Relaxed structures from a DFT study of Se on As's site at the As core of the 30° Shockley partial in GaAs (F-43m)

They can include metastable forms and reference structures, such as a clean host or a free molecule. Learned potentials proposed many of the starting structures, and made any amorphous part.

The defect in the dipole's cell (As287Ga288Se, charge +1), relaxed in r2SCAN:
576
Lattice="21.4436 -19.6645 0.9696 20.3312 19.6645 -0.8532 0 0 16.0337" pbc="T T T"
As 12.495 9.408 -0.362
Ga 28.722 10.219 -0.285
As 17.199 6.136 -0.183
As 24.153 6.121 -0.152
Ga 19.522 6.944 -0.151
Ga 26.459 6.933 -0.205
As 19.491 9.395 -0.163
As 26.426 9.386 -0.209
Ga 14.831 10.216 -0.233
Ga 21.808 10.207 -0.157
As 14.856 12.675 -0.206
As 21.916 2.851 -0.072
Ga 17.27 3.689 -0.116
Ga 24.222 3.669 -0.099
As 21.806 12.661 -0.122
Ga 17.188 13.487 -0.132
Ga 24.114 13.476 -0.149
As 24.135 15.931 -0.073
Ga 22.029 0.4 0.042
As 17.251 15.943 -0.046
Ga 19.581 16.777 -0.018
As 12.981 -0.466 0.149
Ga 15.221 0.428 0.056
Ga 26.863 -2.858 0.236
Ga 12.977 -2.931 0.301
As 31.644 -3.586 0.394
Ga 10.727 -6.314 0.475
Ga 31.624 -6.067 0.494
As 10.751 -3.902 0.487
As 8.39 -7.01 0.598
Ga 6.094 -2.901 0.726
Ga 34 -2.808 0.861
As 6.133 -0.426 0.87
Ga 3.894 0.446 0.971
As 41.223 -0.424 1.102
Ga 38.933 0.411 1.162
As 4.215 2.887 1.205
As 34.163 -0.366 1.279
Ga 6.572 3.694 1.269
As 6.633 6.148 1.368
Ga 34.489 3.745 1.506
As 34.526 6.188 1.536
Ga 8.979 6.93 1.554
Ga 11.328 10.256 1.616
As 11.426 2.812 1.682
As 32.19 2.994 1.675
As 13.69 6.135 1.721
Ga 29.909 6.992 1.672
As 29.891 9.433 1.695
As 9.575 -0.624 1.78
Ga 13.743 3.682 1.801
Ga 27.682 3.676 1.849
As 27.623 6.133 1.79
Ga 16.021 6.95 1.806
As 16.002 9.404 1.785
As 22.963 9.388 1.843
Ga 18.329 10.214 1.838
Ga 25.272 10.199 1.805
As 25.262 12.651 1.836
As 18.437 2.859 1.91
As 25.384 2.854 1.909
Ga 20.751 3.673 1.92
As 20.682 6.124 1.862
Ga 22.996 6.936 1.853
As 18.341 12.669 1.875
Ga 20.66 13.487 1.894
As 23.22 -0.42 2.044
As 30.043 -0.41 1.954
Ga 25.522 0.402 2.007
As 20.709 15.943 1.978
Ga 23.023 16.775 1.961
As 16.28 -0.414 2.11
Ga 11.758 0.4 2.079
Ga 18.581 0.412 2.066
As 18.729 -16.789 2.21
Ga 21.038 -15.957 2.177
As 21.045 -3.686 2.189
Ga 16.412 -2.868 2.216
Ga 23.359 -2.87 2.19
As 21.104 -13.502 2.252
Ga 16.497 -12.672 2.313
Ga 23.422 -12.683 2.262
As 16.502 -10.221 2.337
As 23.448 -10.227 2.289
Ga 18.811 -9.408 2.291
Ga 25.772 -9.412 2.332
As 18.79 -6.954 2.274
As 25.767 -6.956 2.305
Ga 21.103 -6.139 2.256
As 14.119 -3.706 2.312
As 28.053 -3.679 2.283
Ga 30.374 -2.822 2.32
Ga 14.155 -6.163 2.355
Ga 28.093 -6.134 2.377
Ga 9.549 -3.014 2.42
Ga 32.171 0.653 2.375
As 30.45 -10.259 2.481
Ga 11.875 -9.446 2.469
As 11.861 -7 2.5
As 32.794 -6.934 2.534
Ga 7.231 -6.205 2.618
As 7.246 -3.759 2.674
Ga 35.136 -6.15 2.757
As 35.191 -3.693 2.843
Ga 7.484 0.419 2.756
Ga 37.546 -2.89 2.938
As 2.831 -0.425 2.98
Ga 0.546 0.421 3.039
As 37.79 -0.437 3.148
Ga 35.507 0.365 3.244
As 7.79 2.832 3.26
As 35.616 2.855 3.461
Ga 10.16 3.593 3.604
As 10.163 6.075 3.592
Ga 33.379 6.985 3.561
As 12.495 9.408 3.648
Ga 31.084 3.845 3.689
As 31.05 6.26 3.68
Ga 12.492 6.937 3.698
Ga 28.736 10.22 3.72
As 14.93 2.858 3.843
As 28.842 2.859 3.841
As 17.193 6.129 3.825
Ga 26.467 6.945 3.8
As 19.492 9.395 3.844
As 26.433 9.397 3.798
Ga 14.828 10.223 3.776
As 14.848 12.684 3.806
As 21.92 2.854 3.932
Ga 17.258 3.677 3.893
Ga 24.224 3.67 3.908
As 24.161 6.124 3.854
Ga 19.517 6.941 3.858
Ga 21.81 10.21 3.851
As 21.817 12.666 3.885
Ga 17.18 13.489 3.882
Ga 24.13 13.486 3.858
As 24.179 15.945 3.932
Ga 22.066 0.404 4.039
Ga 28.914 0.379 3.978
As 17.234 15.944 3.975
Ga 19.561 16.775 3.996
As 19.77 -0.418 4.059
As 26.628 -0.423 4.055
Ga 15.06 0.417 4.081
As 22.181 -16.782 4.174
Ga 17.576 -15.965 4.232
Ga 24.507 -15.95 4.185
As 17.579 -3.69 4.216
As 24.532 -3.692 4.218
Ga 19.883 -2.869 4.183
As 12.737 -0.436 4.195
As 17.638 -13.505 4.3
As 24.581 -13.496 4.269
Ga 19.947 -12.684 4.264
Ga 26.911 -12.68 4.331
As 19.964 -10.227 4.292
As 26.949 -10.221 4.35
Ga 22.28 -9.411 4.289
As 15.329 -6.965 4.342
As 22.266 -6.956 4.27
Ga 17.632 -6.144 4.279
Ga 24.587 -6.144 4.294
Ga 12.938 -2.886 4.303
Ga 26.851 -2.867 4.252
As 13.05 -10.242 4.439
Ga 15.349 -9.416 4.353
As 29.299 -6.934 4.407
As 31.66 -3.584 4.399
Ga 29.284 -9.406 4.457
Ga 10.668 -6.146 4.491
Ga 31.63 -6.066 4.499
As 10.637 -3.663 4.507
As 8.383 -6.995 4.606
Ga 6.164 -2.902 4.726
As 6.415 -0.438 4.825
Ga 34.041 -2.846 4.854
Ga 4.086 0.419 4.942
Ga 32.256 0.648 4.861
As 41.152 -0.425 5.131
Ga 38.864 0.414 5.204
As 4.245 2.875 5.203
As 34.379 -0.432 5.275
Ga 6.588 3.684 5.258
As 6.643 6.143 5.364
Ga 34.511 3.751 5.485
As 34.534 6.192 5.545
As 32.228 2.974 5.638
Ga 8.981 6.937 5.553
Ga 11.328 10.259 5.624
As 11.385 2.791 5.708
As 13.678 6.119 5.732
Ga 29.904 7.002 5.71
As 29.889 9.44 5.715
Ga 13.723 3.66 5.808
Ga 27.673 3.681 5.828
As 27.618 6.137 5.799
Ga 16.013 6.941 5.812
As 15.999 9.397 5.79
Ga 18.328 10.209 5.845
Ga 25.271 10.195 5.814
As 30.243 -0.353 5.947
As 18.443 2.859 5.913
As 25.377 2.854 5.918
Ga 20.756 3.673 5.925
As 20.685 6.124 5.868
Ga 22.998 6.935 5.857
As 22.962 9.387 5.851
As 25.258 12.646 5.851
As 18.344 12.665 5.879
Ga 20.663 13.486 5.897
As 16.31 -0.421 6.049
Ga 18.602 0.412 6.035
Ga 25.486 0.401 6.046
As 20.717 15.942 5.976
Ga 23.031 16.781 5.954
As 23.195 -0.423 6.072
As 18.714 -16.787 6.222
Ga 21.028 -15.955 6.188
As 21.042 -3.688 6.202
Ga 16.414 -2.873 6.207
Ga 23.354 -2.873 6.202
As 21.1 -13.5 6.261
Ga 16.503 -12.668 6.32
Ga 23.418 -12.675 6.271
As 16.503 -10.217 6.35
As 23.449 -10.22 6.297
Ga 18.811 -9.407 6.302
Ga 25.775 -9.404 6.341
As 18.788 -6.954 6.287
As 25.776 -6.947 6.313
Ga 14.161 -6.167 6.347
Ga 21.101 -6.141 6.268
As 14.123 -3.712 6.284
As 28.076 -3.66 6.287
Ga 30.403 -2.785 6.318
Ga 11.623 0.392 6.263
Ga 11.876 -9.45 6.442
As 11.865 -7.006 6.438
Ga 28.105 -6.121 6.383
As 30.45 -10.255 6.488
As 32.79 -6.931 6.545
Ga 7.227 -6.215 6.635
Ga 9.519 -3.007 6.628
As 7.224 -3.773 6.719
Ga 35.131 -6.146 6.777
As 35.176 -3.689 6.879
As 2.87 -0.417 6.918
Ga 37.526 -2.878 6.959
Ga 0.579 0.421 6.994
Ga 7.348 0.439 6.953
As 37.706 -0.419 7.203
As 9.518 -0.61 7.266
Ga 35.41 0.443 7.335
As 7.75 2.858 7.287
As 35.599 2.901 7.481
Ga 10.132 3.619 7.609
As 10.153 6.092 7.602
Ga 33.372 6.991 7.568
Ga 31.087 3.726 7.675
As 31.07 6.18 7.678
Ga 12.489 6.941 7.704
As 12.495 9.411 7.656
Ga 28.723 10.22 7.731
As 14.954 2.861 7.843
As 28.815 2.884 7.839
As 17.2 6.137 7.832
Ga 26.46 6.934 7.811
As 26.427 9.386 7.808
Ga 14.831 10.218 7.783
As 14.857 12.677 7.811
Ga 29.002 0.439 7.912
As 21.916 2.851 7.943
Ga 17.271 3.69 7.894
Ga 24.223 3.67 7.918
As 24.153 6.121 7.864
Ga 19.522 6.945 7.865
As 19.491 9.396 7.853
Ga 21.808 10.208 7.859
As 21.807 12.662 7.895
Ga 17.189 13.488 7.885
Ga 24.115 13.476 7.868
As 24.136 15.931 7.944
As 26.701 -0.411 8.032
As 17.252 15.943 7.971
Ga 19.581 16.778 7.999
As 12.993 -0.466 8.136
As 19.73 -0.417 8.074
Ga 15.23 0.429 8.051
Ga 22.033 0.4 8.059
As 22.19 -16.783 8.173
Ga 17.577 -15.96 8.248
Ga 24.515 -15.952 8.182
As 17.567 -3.689 8.222
As 24.543 -3.684 8.224
Ga 19.873 -2.868 8.192
As 17.638 -13.502 8.311
As 24.584 -13.498 8.268
Ga 19.947 -12.683 8.275
Ga 26.916 -12.69 8.331
As 19.969 -10.226 8.301
Ga 22.284 -9.409 8.299
As 22.273 -6.954 8.278
Ga 17.622 -6.145 8.289
Ga 24.593 -6.139 8.301
Ga 12.981 -2.928 8.297
Ga 26.864 -2.859 8.252
As 13.028 -10.221 8.448
As 26.95 -10.227 8.356
Ga 15.337 -9.414 8.363
As 15.313 -6.958 8.354
As 29.295 -6.936 8.417
As 31.644 -3.586 8.411
Ga 29.282 -9.408 8.465
Ga 10.728 -6.314 8.487
Ga 31.624 -6.066 8.511
As 10.755 -3.901 8.493
As 8.391 -7.009 8.614
Ga 6.097 -2.901 8.739
Ga 34 -2.808 8.878
As 6.139 -0.426 8.88
Ga 3.898 0.445 8.986
As 41.223 -0.424 9.117
Ga 38.933 0.411 9.178
As 4.214 2.887 9.221
As 34.163 -0.366 9.296
Ga 6.569 3.696 9.278
As 6.632 6.15 9.384
Ga 34.489 3.745 9.523
As 34.526 6.188 9.553
Ga 8.975 6.936 9.57
Ga 11.328 10.257 9.633
As 11.428 2.844 9.694
As 32.19 2.994 9.692
As 13.692 6.139 9.736
Ga 29.91 6.993 9.689
As 29.892 9.434 9.712
As 9.567 -0.626 9.799
Ga 13.753 3.689 9.801
As 27.623 6.133 9.807
Ga 16.024 6.951 9.82
As 16.003 9.405 9.801
Ga 25.273 10.2 9.821
As 18.438 2.859 9.923
As 25.384 2.855 9.926
Ga 20.754 3.674 9.936
Ga 27.682 3.676 9.866
As 20.683 6.124 9.878
Ga 22.997 6.936 9.87
As 22.963 9.389 9.86
Ga 18.329 10.215 9.855
As 18.341 12.67 9.892
As 25.264 12.652 9.853
Ga 20.66 13.487 9.911
As 30.043 -0.409 9.971
Ga 11.731 0.434 9.988
Ga 25.524 0.402 10.024
As 20.709 15.943 9.995
Ga 23.023 16.775 9.977
As 16.296 -0.427 10.1
As 23.222 -0.42 10.062
Ga 18.598 0.414 10.08
As 18.729 -16.789 10.226
Ga 21.039 -15.957 10.193
As 21.048 -3.687 10.204
Ga 16.43 -2.879 10.232
Ga 23.361 -2.871 10.207
As 21.104 -13.502 10.268
Ga 16.497 -12.672 10.329
Ga 23.423 -12.683 10.278
As 23.448 -10.227 10.305
Ga 18.812 -9.409 10.308
Ga 25.772 -9.412 10.348
As 18.792 -6.955 10.29
As 25.767 -6.956 10.322
Ga 21.105 -6.14 10.273
As 14.127 -3.698 10.314
As 28.053 -3.679 10.3
Ga 30.374 -2.822 10.337
As 16.503 -10.221 10.353
Ga 14.157 -6.168 10.373
Ga 28.093 -6.134 10.394
Ga 9.553 -3.02 10.42
Ga 32.17 0.653 10.393
As 30.449 -10.255 10.5
Ga 11.877 -9.446 10.485
As 11.862 -6.998 10.514
As 32.794 -6.933 10.552
Ga 7.233 -6.204 10.632
As 7.249 -3.756 10.691
Ga 35.136 -6.149 10.774
Ga 7.472 0.424 10.774
As 35.191 -3.692 10.86
Ga 37.546 -2.89 10.954
As 2.831 -0.424 10.994
Ga 0.545 0.421 11.054
As 37.79 -0.437 11.164
Ga 35.507 0.365 11.261
As 7.78 2.833 11.274
As 35.616 2.855 11.477
Ga 10.141 3.598 11.612
As 10.161 6.077 11.61
Ga 33.379 6.985 11.578
Ga 31.085 3.845 11.706
As 31.051 6.26 11.697
Ga 12.493 6.934 11.715
As 12.495 9.407 11.666
Ga 28.74 10.222 11.737
As 17.189 6.124 11.842
Ga 26.469 6.947 11.817
As 26.435 9.4 11.815
Ga 14.828 10.222 11.793
As 14.847 12.683 11.823
As 14.922 2.862 11.86
As 21.922 2.854 11.949
As 28.842 2.859 11.858
Ga 17.266 3.673 11.91
Ga 24.226 3.671 11.925
As 24.162 6.125 11.871
Ga 19.516 6.937 11.875
As 19.49 9.392 11.861
Ga 21.809 10.208 11.868
As 21.817 12.665 11.902
Ga 17.18 13.488 11.899
Ga 24.129 13.485 11.875
As 24.179 15.945 11.949
Ga 28.915 0.379 11.996
As 17.234 15.943 11.992
Ga 19.56 16.775 12.013
As 19.772 -0.418 12.077
As 26.629 -0.423 12.073
Ga 15.166 0.44 12.081
Ga 22.07 0.405 12.058
As 22.181 -16.782 12.191
Ga 17.577 -15.965 12.248
Ga 24.507 -15.949 12.202
As 17.588 -3.695 12.233
As 24.533 -3.692 12.235
Ga 19.891 -2.87 12.2
Se 12.733 -0.427 12.203
As 17.638 -13.506 12.316
As 24.581 -13.496 12.285
Ga 19.948 -12.685 12.281
Ga 26.91 -12.68 12.348
As 19.965 -10.228 12.309
Ga 22.281 -9.411 12.306
As 22.267 -6.957 12.287
Ga 17.637 -6.15 12.297
Ga 24.588 -6.145 12.311
Ga 12.949 -2.983 12.328
Ga 26.851 -2.867 12.269
As 26.949 -10.22 12.367
Ga 15.35 -9.418 12.369
As 15.331 -6.966 12.359
As 29.299 -6.933 12.425
As 31.66 -3.584 12.416
As 13.05 -10.242 12.456
Ga 29.283 -9.405 12.476
Ga 10.675 -6.149 12.507
Ga 31.63 -6.066 12.517
As 10.626 -3.648 12.523
As 8.386 -6.989 12.622
Ga 6.163 -2.902 12.742
As 6.408 -0.438 12.842
Ga 34.041 -2.845 12.871
Ga 32.256 0.648 12.877
Ga 4.079 0.419 12.959
As 41.152 -0.425 13.147
Ga 38.864 0.414 13.221
As 4.243 2.875 13.22
As 34.38 -0.432 13.292
Ga 6.585 3.687 13.279
As 6.642 6.144 13.381
Ga 34.511 3.75 13.502
As 34.535 6.192 13.562
Ga 8.981 6.934 13.575
Ga 11.328 10.258 13.641
As 11.384 2.793 13.716
As 32.228 2.974 13.655
Ga 29.904 7.002 13.727
As 29.89 9.441 13.732
Ga 13.731 3.654 13.842
Ga 27.673 3.681 13.844
As 13.677 6.113 13.75
As 27.618 6.137 13.815
Ga 16.013 6.937 13.831
As 15.998 9.394 13.807
Ga 25.271 10.195 13.831
As 18.443 2.859 13.933
As 25.377 2.855 13.936
Ga 20.758 3.673 13.943
As 20.684 6.123 13.885
Ga 22.998 6.934 13.874
As 22.962 9.386 13.867
Ga 18.327 10.207 13.862
As 25.257 12.646 13.867
As 18.343 12.663 13.896
Ga 20.663 13.485 13.914
As 30.244 -0.352 13.965
As 20.716 15.942 13.992
Ga 23.03 16.78 13.971
As 16.303 -0.427 14.082
As 23.195 -0.423 14.09
Ga 18.605 0.413 14.052
Ga 25.486 0.401 14.063
As 18.714 -16.787 14.239
Ga 21.029 -15.955 14.205
As 21.044 -3.688 14.221
Ga 16.43 -2.882 14.225
Ga 23.356 -2.873 14.22
As 21.1 -13.5 14.279
Ga 16.503 -12.669 14.336
Ga 23.417 -12.675 14.288
As 23.449 -10.22 14.314
Ga 18.813 -9.408 14.32
As 18.79 -6.955 14.306
As 25.776 -6.947 14.33
Ga 21.103 -6.141 14.286
As 14.135 -3.712 14.324
As 28.076 -3.66 14.305
Ga 30.403 -2.785 14.335
As 16.504 -10.218 14.366
Ga 25.775 -9.405 14.359
Ga 14.164 -6.178 14.366
Ga 28.105 -6.121 14.4
Ga 11.574 0.442 14.4
As 30.45 -10.257 14.506
Ga 11.877 -9.45 14.46
As 11.865 -7.004 14.458
As 32.79 -6.932 14.562
Ga 7.226 -6.217 14.654
As 7.219 -3.775 14.735
Ga 9.514 -3.014 14.66
Ga 35.131 -6.147 14.794
As 35.175 -3.689 14.896
As 2.868 -0.417 14.935
Ga 37.526 -2.878 14.976
Ga 0.577 0.422 15.011
Ga 7.324 0.448 14.971
As 37.706 -0.419 15.22
As 9.481 -0.62 15.294
As 7.75 2.86 15.305
Ga 35.411 0.443 15.352
As 35.6 2.901 15.498
Ga 10.139 3.603 15.65
As 10.156 6.08 15.618
Ga 33.372 6.991 15.585
Ga 31.087 3.726 15.692
As 31.07 6.18 15.695
Ga 12.489 6.937 15.726
Ga 29.002 0.439 15.929
As 14.952 2.859 15.873
As 28.815 2.884 15.856
As 26.701 -0.411 16.049
As 19.723 -0.416 16.095
As 22.189 -16.783 16.19
Ga 24.515 -15.952 16.201
As 17.566 -3.687 16.248
As 24.543 -3.684 16.242
Ga 19.873 -2.868 16.211
Ga 17.578 -15.96 16.265
As 17.638 -13.502 16.328
As 24.584 -13.498 16.285
Ga 19.947 -12.683 16.293
As 19.969 -10.227 16.319
Ga 22.284 -9.409 16.316
As 22.273 -6.954 16.295
Ga 17.622 -6.144 16.307
Ga 24.593 -6.139 16.318
Ga 26.916 -12.69 16.351
As 26.95 -10.228 16.373
Ga 15.338 -9.416 16.379
As 15.315 -6.961 16.374
As 29.295 -6.936 16.434
As 13.028 -10.222 16.465
Ga 29.282 -9.409 16.483
